Computed values

crystal  system  theory  remark  formation energy ΔE_f with respect to 0.25 TiO2 + 0.75 SnO2, both in the rutile structure [meV per formula unit]
a (101) superlattice of rutile TiO2 and SnO2  1 and 3 cation planes in turn, stress-free  HSE06 on r2SCAN+rVV10 geometries  not checked against measurements  63.8